First-principles data

gaseous SnH2Cl2⁺, doublet, cation of: dichlorodihydridotin by ωB97X-D3(BJ) → zero point energy (ZPE) 0.443 eV, min. harmonic vib. freq. 206 cm^-1, highest harmonic frequency 2126 cm^-1
activated complex in the gas-phase reaction between HF and cyclic NHSiH2NHSiH2 yielding NH2SiH2NHSiH2F, singlet path; second reactant: a molecular model of a silazane ring of two Si; surface modeled: silicon nitride by ωB97X-D3(BJ) → length of the forming Si–F bond 2.18 Å, Mayer bond order of the developing silicon–fluorine bond 0.36
gaseous Ir(O)H, name: hydridooxoiridium by PBE0-D3(BJ)//ωB97X-D3(BJ) (remark: the singlet is spin-contaminated, so the true gap may differ much) → electronic energy of the singlet state with respect to the triplet state 0.22 eV
α-In2Se3-type In2S3 monolayer, at +4% biaxial strain, relaxed from a polar start, fourfold metal below and sixfold above by DFT-LDA (remark: not checked against measurements) → theoretical bandgap 0.9 eV
gas-phase reaction VO(OiPr)3 + NH3 → VO(NH2)(OiPr)2 + iPrOH by CCSD(T)//PBE0-D3(BJ) (remark: not checked against measurements) → ΔH_298K for the reaction 62.3 kJ mol⁻¹
hydrogenated amorphous silicon carbon nitride (SiCN:H) with 39 at.% H (model composition Si36N22C28H54), reaction Si-H + H2S → Si-SH + H2 of one molecule with one Si-H bond, at one 1.49 Å bond picked for a low transition state, with the attacked Si bonded to 1 H, 2 N and 1 C, and the leaving H to 1 Si by r2SCAN+rVV10 (remark: not checked against measurements; the glass is a bond-switching model) → encounter complex energy relative to the infinitely separated molecule and glass -0.49 eV
C (Fd-3m), Ce on C's site, charge +2, no free-carrier scattering, 1e20 defects/cm³ by PBEsol (partly with r2SCAN force constants) + T-matrix and Boltzmann transport (remark: the same calculation in r2SCAN missed its lab check on dopants that give free carriers; from a small supercell, whose images affect the defect strongly) → mode-averaged phonon-defect scattering rate at ν = 4 THz 37 ns⁻¹, mode-averaged phonon-defect scattering rate at ν = 6 THz 190 ns⁻¹, mode-averaged phonon-defect scattering rate at ν = 8 THz 240 ns⁻¹, mode-averaged phonon-defect scattering rate at ν = 12 THz 75 ns⁻¹, mode-averaged phonon-defect scattering rate at ν = 16 THz 160 ns⁻¹, mode-averaged phonon-defect scattering rate at ν = 24 THz 170 ns⁻¹
wurtzite ZnO (P6_3mc, no. 186), v_Zn–Mg_Zn pair, charge -2 by r²SCAN → q_Bader(Zn) averaged over 2 atoms 3.9 Å from the defect center 1.27 e, net atomic charge from Bader analysis for one Zn atom 4.5 Å from the center of the defect 1.27 e, net atomic charge from Bader analysis for one Zn atom 4.6 Å from the center of the defect 1.27 e
Ge–Si bond oxidation in GeH2(SiH3)-SiH3 (SiGe cluster model) by aqueous H2SO5, 3 further explicit waters, etchant at 1 mol/L, its parts already together, one-step oxidation by PBE0-D3(BJ)/SMD//B3LYP-D4 (remark: this method missed its lab check; the change with temperature is unreliable; ωB97M-V's barriers for Ge and SiGe are far above those from measured etch rates) → log₁₀(k_TST/s⁻¹) per bond (80 °C, [preassociated etchant] = 1 M) -4.6, log₁₀(k_TST/s⁻¹) per bond (130 °C, [preassociated etchant] = 1 M) -3.5
diamond cubic Si, Mn_i, charge +1, spin 2, about C3v symmetry, nucleus: Si with 4 Si at 2.36 to 2.41 Å and 1 Mn at 2.73 Å, 2.73 Å from the atom with the most spin, mean of 3 alike by HSE (remark: the isotropic part lacks core polarization) → ²⁹Si HFC A_xx (principal value of smallest magnitude) -2.07 MHz, ²⁹Si A-tensor principal component of second-largest magnitude -2.52 MHz, largest-magnitude principal value of the ²⁹Si hyperfine tensor -6.96 MHz
amorphous Ga-Zn mixed oxide with a molar Ga-to-Zn ratio of 1:5, O atom (bonded to 2 Ga and 1 Zn at 1.84 to 1.93 Å), defect-free, quenched sample 2 by LAK on r2SCAN geometries (remark: such values missed their lab check; a learned potential made the glass) → nuclear quadrupole coupling constant C_Q of ¹⁷O 4.95 MHz
amorphous In-Ga-Zn oxide (In:Ga:Zn = 2:2:1), Ga atom (bonded to 4 O; 3.35 Å from the defect) at interstitial H (charge -1; as a hydroxyl; nearest metals Ga at 2.7 Å, Zn at 2.7 Å, In at 2.9 Å, In at 2.9 Å and In at 3.1 Å) by HSE06 on r2SCAN geometries (remark: such values missed their lab check; a learned potential made the glass; metals trap two of the electrons, and in HSE06 such forms are almost never as stable as charge +1) → ⁷¹Ga QCC (C_Q) -14.5 MHz
Mo (Im-3m, no. 229), carbon atoms inserted at random interstitial positions, 3.0 per 100 lattice sites by GGA-PBEsol → root-mean-square displacement of atoms from their ideal lattice positions 0.12 Å, largest principal strain against the perfect crystal at equal volume (in any cell, uncertain by up to 2 points) 0.6 %, mean number of molybdenum neighbours around an interstitial 6
β-Si3N4(0001) with 6.0 NH2 and 6.0 NH per nm², band of the antisymmetric N-H stretch of weakly hydrogen-bonded NH2 bonded to Si (5 modes per cell) at the reacting site before the step Mo(CO)6 → Mo(CO)5* + CO, 1.5 nm² cell by rev-vdW-DF2 (remark: not checked against measurements) → integrated IR absorption intensity per cell, polarised along the surface normal 18 km/mol
C–H bond scission of adsorbed CH to C* and H* on Cu(111) by RPBE//rev-vdW-DF2 → activation energy (E_a) relative to the adsorbed reactant state 1.99 eV
amorphous Al2O3 bearing 7.2 fluorine atoms per square nanometer, F atom (bonded to W; one of 3 alike) of intact adsorbed WF6, coverage 0.90 per nm² by PBEsol ΔSCF on r2SCAN+rVV10 geometries (remark: not checked against measurements; one small patch, and a learned potential made the glass; the surface is metastable, as it has a lower form; a bond of the surface opens; less sure, as electrons probably drifted into a level that the hole pulls down) → F 1s binding energy shift relative to F bonded to W in gas-phase WF6 -1.01 eV
aqueous oxidation of the Si-Si bond of Si(SiH3)(SnH3)(OH)-SiH3 (a cluster model of SiGeSn) by HO2⁻, 3 further explicit waters, etchant at 1 mol/L, multistep oxidation by PBE0-D3(BJ)/SMD//B3LYP-D4 (remark: this method missed its lab check; the change with temperature is unreliable; a lower path may exist) → log₁₀(k_TST/s⁻¹) per bond (80 °C, [etchant] = 1 M) 5.4
zinc-blende AlAs, Si_i by r²SCAN (remark: the guest may have taken a host atom's site) → shortest Si–As separation, defect charge +4 2.37 Å
gas-phase ion-pair formation e⁻ + Ti(OiPr)2 → Ti(OiPr)⁺ + OiPr⁻ + e⁻ by PBE0-D3(BJ)//ωB97X-D3(BJ) (remark: not checked against measurements) → reaction threshold energy from thermochemistry at 0 K 9.18 eV
cleavage of the Si–O bond in Si(OCH3)2(CH2CH2CH3)-OCH3 by aqueous OH⁻, 3 further explicit waters, etchant at 1 mol/L, associative path by ωB97M-V/SMD//B3LYP-D4 (remark: this method missed its lab check) → E_el(reactant complex) − E_el(separated reactants) -33.5 kJ mol⁻¹, TS1 electronic energy relative to the free reactants (Si-O bond forms) 5.0 kJ mol⁻¹, ΔE_el(separated reactants → intermediate adduct) -47.8 kJ mol⁻¹, electronic energy ΔE_el of the second TS (H transfer with rupture of the Si–O bond) referenced to the infinitely separated reactants -19.3 kJ mol⁻¹, electronic energy ΔE of the product complex referenced to the free reactants -80.2 kJ mol⁻¹
gaseous IrCp(CNMe), name: (cyclopentadienyl)(methyl isocyanide)iridium by B2GP-PLYP-D3(BJ)//ωB97X-D3(BJ) (remark: a ground state's spin is unsure) → electronic energy of the singlet state with respect to the triplet state -0.11 eV
amorphous In-Ga mixed oxide with a molar In-to-Ga ratio of 1:5, O atom (bonded to 1 In and 2 Ga; 2.78 Å from the defect) at interstitial H (charge +1; as a hydroxyl; nearest metals In at 2.4 Å, Ga at 2.5 Å, In at 2.6 Å, Ga at 3.0 Å and Ga at 3.4 Å) by r²SCAN (remark: such values missed their lab check; a learned potential made the glass) → nuclear quadrupole coupling constant C_Q of ¹⁷O 4.62 MHz, electric-field-gradient (EFG) asymmetry η 0.73
amorphous Ga-Zn mixed oxide with a molar Ga-to-Zn ratio of 1:2, O atom (bonded to 4 Zn at 1.94 to 2.00 Å) (the higher in coupling of 2 such), defect-free, quenched sample 2 by LAK on r2SCAN geometries (remark: such values missed their lab check; a learned potential made the glass) → nuclear quadrupole coupling constant C_Q of ¹⁷O 1.79 MHz
polar o-Hf0.5Zr0.5O2 co-doped on the cation sublattice with Sc (12.5%) and Ta (12.5%), stress-free, one quasi-random Hf12Zr12Sc4Ta4O64 cell, uniform polarization reversal through the tetragonal structure by r2SCAN+rVV10 (remark: this method missed its lab check; real films switch at far lower fields) → intrinsic coercive field from the maximum slope of the switching path, forward 13.9 MV/cm, intrinsic coercive field from max. dE/dP along the path, backward switching 18.0 MV/cm
amorphous SiO2 surface with an OH density of 4.1 nm⁻², reaction O-H* + Ru(dmpd)2 → O-Ru(dmpd)* + Hdmpd (Ru(dmpd)2 = bis(2,4-dimethylpentadienyl)ruthenium) at a full inhibitor layer of bis(dimethylamino)dimethylsilane (bound by SiMe2(NMe2)2 + H* → SiC4H12N* + C2H7N; 2.1 per nm²), 1.45 nm² cell, gas at 10 Pa by transition-state theory on r2SCAN+rVV10 (remark: not checked against measurements; from a constrained structure, not a true saddle; one patch of a glass that a learned potential made; the separated products may be too high; the slab has a lower form; with estimated vibrations) → log10(net TOF / s⁻¹) at 150 °C, without competing reactions -13.8, log10(net TOF / s⁻¹) at 250 °C, without competing reactions -11.2, log10(net TOF / s⁻¹) at 350 °C, without competing reactions -9.6
hydroxylated monoclinic HfO2(-111), with 2.3 terminal OH and 2.3 bridging OH per nm², surface Hf atom (bonded to 6 O, and to F of the adsorbate; 1.6 Å below the adsorbate-free surface's top heavy atom; one of 2 alike) beside intact adsorbed SiF4, coverage 0.76 per nm² by r2SCAN on r2SCAN+rVV10 geometries → initial-state Bader charge of Hf (no core hole) 2.69 e, Bader charge of Hf with the core hole (hole charge included) 2.85 e
gas-phase dissociative ionization e⁻ + MeSO3H → CH3SO3 + H⁺ + 2 e⁻, parent molecule: methanesulfonic acid by CCSD(T)//ωB97X-D3(BJ) (remark: not checked against measurements) → reaction threshold energy from thermochemistry at 0 K 18.23 eV
transition state of the gas-phase reaction Si(CH3)2(N(CH3)2)2 + cyclo[OSiH2OSiH2] → Si(CH3)2(N(CH3)2)(OSiH2OSiH2N(CH3)2), singlet path; second reactant: a molecular model of a siloxane ring of two Si; surface modeled: silica by ωB97X-D3(BJ) → imaginary frequency magnitude 109 cm^-1, Hirshfeld partial charge summed over the first reactant's atoms 0.20 e
wurtzite GaN (P63mc), vacancy of Ga next to interstitial F, charge -1, spin 1/2, about C1 symmetry, nucleus: N with 4 Ga at 1.94 to 1.96 Å, 2.92 Å from the atom with the most spin by r2SCAN on HSE06 geometries (remark: in a test radical the isotropic part was over 25% off the all-electron value) → a_iso(¹⁴N) 6.06 MHz, nitrogen-14 anisotropic hyperfine parameter (A∥ − a)/2 2.21 MHz
the gas-phase reaction MnCp(C2H4)(CO)2 → MnCp(C2H4)(CO) + CO by r2SCAN-D4//PBE0-D3(BJ) (remark: this method missed its lab check) → DH_298 (bond dissociation enthalpy) 186.7 kJ mol⁻¹
amorphous In-Zn mixed oxide with a molar In-to-Zn ratio of 1:3, In atom (bonded to 6 O at 2.15 to 2.22 Å), defect-free, quenched sample 1 by r2SCAN with semicore states (remark: such values missed their lab check, which had only other elements; a learned potential made the glass) → C_Q(¹¹⁵In) 77 MHz
InGaZnO4 (P2/m, no. 10), Os_Ga, Ga and Zn ordered in rows, charge +2, spin 1/2, about Cs symmetry, nucleus: Ga with 4 O at 1.87 to 1.93 Å, 3.19 Å from the atom with the most spin by HSE (remark: the isotropic part lacks core polarization) → gallium-69 contact hyperfine constant -10.3 MHz, Ga-69 dipolar hyperfine constant A_dip (A∥ = A_iso + 2A_dip) 0.34 MHz